First-principles data

r2SCAN meta-GGA predicts that Mg<sub>2</sub>Ni<sub>5</sub>Si<sub>4</sub> (No. 69) has a nearest-neighbour bond length d(Ni–Si) of 2.25 angstrom and a nearest-neighbour bond length d(Mg–Si) of 2.85 angstrom.